DFT results

Q: What does SevenNet-l3i5 (machine-learned potential) give for Sc4NbV3Si4 (space group I-42m)?
A: The lowest zone-center optical phonon frequency (negative if imaginary) is 79.70 cm-1.

Q: What does HISS give for Ca1 H1 In1 Si1 (space group No. 156) (with the lattice vectors of CaInGeH)?
A: The lowest zone-center optical phonon frequency (negative if imaginary) is 114.3 cm-1.